{"compound": "nitrogen substituting for oxygen in amorphous InGaZnO₄", "system": "parent site O, CN = 4: Ga (1.83 Å), In (2.11, 2.18, 2.27 Å)", "method": "DFT-HSE06", "remark": "a learned potential made the glass; not checked against measurements, and a related check on crystals missed; one site in one model", "ΔE for filling V_O with ½N₂ (q = 0 → -1, EF = E_CBM, negative if favorable) [eV]": 0.13, "ΔE for filling V_O with ½N₂ (q = +2 → -1, EF = E_CBM, negative if favorable) [eV]": -0.47}